Simulation summary

Task: estimate the GGA-PBEsol result for tetragonal MnRh₅In₄ [P4/mmm, #123].
Answer: vt (polycrystal) 2.423 km s⁻¹ and Debye characteristic temperature from elastic data 323.6 K

Q: What does r²SCAN give for a (101)-oriented film of NbPd (approximately 9 Å thick, {111} in cubic notation, with cadmium replacing the outermost niobium)?
A: The density of states N(E) averaged over approximately EF ± 0.2 eV is 0.700 states/eV per atom.

Q: What does OFR2 give for Sc2CuAg3Al6 [P-6m2] (remark: doubtful: it includes the strain energy of another functional's geometry)?
A: The enthalpy of formation is -0.25 eV/atom.

Task: estimate the HISS result for the (101̄0) face of rhombohedral KBr₃ [R3̄m, #166] (10.7 Å slab).
Answer: computed Eg 3.53 eV

Task: estimate the mBEEF result for cubic WAl₁₂ [Im3̄, #204] (remark: doubtful).
Answer: density of states N(E) averaged over approximately EF ± 0.4 eV 0.295 states/eV per atom

Q: What does optB88-vdW give for monoclinic Nb₉Pd₂₅Ge₂ [Cm, #8] (two solute atoms near each other) (remark: doubtful: it includes the strain energy of another functional's geometry)?
A: The E_int of the pair (< 0 for attraction) is 0.993 eV.

Q: What does optB88-vdW give for a nanosheet of trigonal PtSSe [P3̄m1, #164] (N = 3 layers) (remark: doubtful)?
A: The valence band maximum below the vacuum level is 4.90 eV.

Q: What does r2SCAN+rVV10 give for a Sb dopant on a Cr site (site 2 of 2) in monoclinic RbCrCl₃ [C2/c, #15] (1 out of 8) (remark: not the ground state)?
A: The computed widest gap in the density of states around EF is 1.051 eV and the computed gap between the highest occupied and lowest unoccupied levels is 1.051 eV.

Q: What does MS-B86bl give for In substituting for Al (site 2 of 3) in TaIr4Al5 [P4/mmm] (1 in 20)?
A: The density of states N(E) averaged over approximately EF ± 0.4 eV is 0.271 states/eV per atom.

Task: estimate the GGA-PBEsol result for orthorhombic Cu₂SnSSe₂ [Cmc2₁, #36].
Answer: minimum optical phonon frequency ω_min at the Γ point (imaginary modes negative) 41.40 cm⁻¹

Q: What does MACE-MPA-0 (machine-learned potential) give for a neutral Y vacancy (next to 1 Au and 2 Ge) in tetragonal Y₈AuGe₅ [I4̄, #82] (supercell size: 28 atoms, reference: pure elements)?
A: The defect formation energy is 2.21 eV.

Q: What does r²SCAN give for an As dopant on a Se site in monoclinic Pb₃SSeTe [P2₁/m, #11] (1 out of 4)?
A: The unit-cell parameter a is 8.669 angstrom, the lattice parameter b is 4.374 angstrom, the unit-cell parameter c is 10.93 angstrom, the ⟨dNN⟩ (dopant site, 4-fold coordination) is 2.876 angstrom and the lattice volume change on a per-atom basis is -1.333 %.

Task: estimate the SCAN result for a nanosheet of ScInS₃.
Answer: E_vac − E_CBM 4.51 eV

Task: estimate the r²SCAN result for the (101̄0) face of hexagonal La₂Pd₃Zn₆ [P6̄2m, #189] (13.2 Å slab).
Answer: average nearest-neighbor distance ⟨dNN⟩ 2.646 angstrom, distance between the top and bottom atomic planes of the slab 11.75 angstrom and min. internuclear distance 2.499 angstrom

Task: estimate the GGA-PBEsol result for tetragonal ordered TiIn₀.₈Ga₀.₂ [P4/mmm, #123].
Answer: density of states N(E) averaged over approximately EF ± 0.2 eV 0.822 states/eV per atom

Q: What does vdW-DF-C09 give for triclinic ordered Hf₀.₅Zr₀.₅SnSe₄ [P1̄, #2]?
A: The density of states N(E) averaged over approximately EF ± 0.4 eV is 0.355 states/eV per atom and the ΔH_mix relative to HfSnSe₄ (P1̄) and ZrSnSe₄ (P1̄) is 0.024 meV atom⁻¹.